DFT results

formula  symmetry  system  method  remark  result
NbRu2Pt  P4/mmm, No. 123  tantalum substituting for niobium, substitution level 1/8  SOGGA  -  density of states within about 0.4 eV of the Fermi level 0.792 states/eV per atom
MgRh2Bi4  R-3m  Pb substituting for Mg, 1 in 4  rev-vdW-DF2  -  density of states within about 0.4 eV of the Fermi level 0.516 states/eV per atom
Zr5C3N2  R-3m, No. 166  neutral interstitial hydrogen, 40-site supercell  HSE  -  density of states within about 0.4 eV of the Fermi level 0.195 states/eV per atom
Zr3TaSi2  Fmm2, No. 42  tungsten substituting for tantalum, substitution level 1/6  r2SCAN+SOC  -  density of states within about 0.4 eV of the Fermi level 0.446 states/eV per atom
L12 CrPd3  -  -  SOGGA  -  density of states within about 0.4 eV of the Fermi level 1.199 states/eV per atom; largest spin moment on one atom 3.053 μB
Zr3VS8  R-3m, No. 166  -  v2-sregTM  -  density of states within about 0.4 eV of the Fermi level 0.288 states/eV per atom; spin polarisation near the Fermi level 81.37 %; largest spin moment on one atom 1.052 μB
TaMnRh6  P4/mmm, No. 123  -  BEEF-vdW  -  density of states within about 0.4 eV of the Fermi level 1.032 states/eV per atom; spin polarisation near the Fermi level 17.19 %; largest spin moment on one atom 3.524 μB
Ni2GaO4  I41/amd, No. 141  copper substituting for nickel, substitution level 1/8  r²SCAN  doubtful  density of states within about 0.4 eV of the Fermi level 0.372 states/eV per atom; spin polarisation near the Fermi level 93.26 %; net spin moment of the cell 9 μB; largest spin moment on one atom 1.421 μB
YPtPdIn  P63mc, No. 186  titanium substituting for yttrium, substitution level 1/8  HSE  -  density of states within about 0.4 eV of the Fermi level 0.483 states/eV per atom
NiAs-type aluminum arsenide  P63/mmc, No. 194  -  rev-vdW-DF2  doubtful  density of states within about 0.4 eV of the Fermi level 0.290 states/eV per atom
Ca2RuZn3  R-3m, No. 166  -  PBEsol+U  -  density of states within about 0.4 eV of the Fermi level 0.511 states/eV per atom
Ti3Ta3Si4  C2, No. 5  -  HISS  -  density of states within about 0.4 eV of the Fermi level 0.247 states/eV per atom
HfTaNbC3  P4mm, No. 99  tungsten substituting for tantalum (site 2 of 2), substitution level 1/8  HSE  -  density of states within about 0.4 eV of the Fermi level 0.240 states/eV per atom
ordered W0.75Mo0.25Ge0.5Si1.5  Pm, No. 6  neutral silicon vacancy defect (next to 1 Mo, 5 Si and 4 W), 24-site supercell  r²SCAN  -  density of states within about 0.4 eV of the Fermi level 0.355 states/eV per atom
MgLa2Ni3Sb4  P-4m2, No. 115  neutral nickel vacancy defect (5-fold site), 30-site supercell  DFT-LDA  -  density of states within about 0.4 eV of the Fermi level 0.400 states/eV per atom
V2MnCo9  P4/mmm, No. 123  -  GGA-PBEsol  -  density of states within about 0.4 eV of the Fermi level 1.192 states/eV per atom; spin polarisation near the Fermi level 22.65 %; shear modulus (Hill average) 168.4 GPa; Young's modulus (Hill average) 417.7 GPa; elastic constant C11 419.5 GPa; elastic constant C12 189.2 GPa